Calculated properties

According to PBEsol, InNbC₂ (indium niobium carbide) (space group P6₃mc) (-4.5% (0001) biaxial strain) has an a of 3.402 Å, a c-axis lattice parameter of 11.48 Å, a mass per unit volume of 6.690 g/cm^3, a mean NN distance of 2.025 Å, a min. In–1NN distance of 2.154 Å and a distance from In to its farthest first-shell neighbor of 2.264 Å. According to PBE, Ba2FeTaO6 (space group P4/mmm) (spins ferromagnetic) has an a of 4.035 Å, a c-axis lattice parameter of 8.536 Å, a mass per unit volume of 7.258 g/cm^3 and a mean NN distance of 2.164 Å. At the PBEsol level, TaFeO₂Se₂ (space group P2/m) (-1.5% [001] uniaxial strain) shows an a of 5.670 Å, a lattice constant b of 3.082 Å, a c-axis lattice parameter of 5.546 Å, a mass per unit volume of 7.585 g/cm^3, a mean NN distance of 2.164 Å and a min. Fe–1NN distance of 2.127 Å. At the PBEsol level, Cd2SeTe (space group P-4m2) shows an a of 4.458 Å, a c-axis lattice parameter of 6.269 Å, a mass per unit volume of 5.750 g/cm^3, a mean NN distance of 2.695 Å, a min. Cd–1NN distance of 2.664 Å and a distance from Cd to its farthest first-shell neighbor of 2.789 Å. At the PBEsol level, Li2FeO3 (space group C2/m) shows an a of 4.864 Å, a lattice constant b of 8.413 Å, a c-axis lattice parameter of 4.952 Å, a mass per unit volume of 4.092 g/cm^3, a mean NN distance of 1.922 Å and a cell angle beta (conventional cell) of 109.4 °. According to PBEsol, beta-tin nitride (space group P6₃/m) has an a of 8.831 Å, a c-axis lattice parameter of 3.435 Å, a mass per unit volume of 5.899 g/cm^3, a mean NN distance of 2.030 Å and a shortest distance between tin and a neighbouring atom of 2.024 Å. In the lab, Sn3N4 (γ, spinel, Fd-3m) shows a density of 7.42 g/cm³. According to PBE, Pt3PdGeSi3 (space group Pm) (-0.5% biaxial strain in the (100) plane) has an a of 5.719 Å, a lattice constant b of 3.603 Å, a c-axis lattice parameter of 6.069 Å, a mass per unit volume of 11.27 g/cm^3, a mean NN distance of 2.461 Å and a min. Ge–1NN distance of 2.524 Å. According to PBEsol, Mg₂GeSiO₆ (space group R3) (+0.5% (0001) biaxial strain) has an a of 4.897 Å, a c-axis lattice parameter of 13.63 Å, a mass per unit volume of 4.316 g/cm^3, a mean NN distance of 1.864 Å, a min. Si–1NN distance of 1.788 Å and a distance from Si to its farthest first-shell neighbor of 1.854 Å. At the PBE level, Pt₃Se₄Te₂ (space group C2/m) (pressurized to 0.5 GPa) shows an a of 6.740 Å, a lattice constant b of 11.67 Å, a c-axis lattice parameter of 5.245 Å, a mass per unit volume of 9.313 g/cm^3, a mean NN distance of 2.582 Å and a min. Pt–1NN distance of 2.555 Å. At the PBE level, Sn₄P₃ (tetratin triphosphide) (space group R-3m) (+1.5% [11-20] uniaxial strain) shows an a of 4.012 Å, a c-axis lattice parameter of 35.89 Å, a mass per unit volume of 5.599 g/cm^3, a mean NN distance of 2.732 Å, a min. Sn–1NN distance of 2.685 Å and a distance from Sn to its farthest first-shell neighbor of 2.988 Å. In the lab, unstrained Sn4P3 (Bi3Se4 type, R-3m) shows a = 3.969 Å (XRD). In the lab, unstrained Sn4P3 (As3Sn4 type, R-3m) shows a density of 5.87 g/cm³ (X-ray diffraction). At the LDA level, ordered Sn₀.₃₇₅Si₀.₆₂₅ (space group Cm) shows an a of 26.86 Å, a lattice constant b of 4.053 Å, a c-axis lattice parameter of 7.186 Å, a mass per unit volume of 4.234 g/cm^3, a mean NN distance of 2.457 Å and a cell angle beta (conventional cell) of 95.11 °. According to PBE+U, MnFe2NiO6 (space group P-1) has an a of 5.096 Å, a lattice constant b of 5.288 Å and a c-axis lattice parameter of 7.635 Å.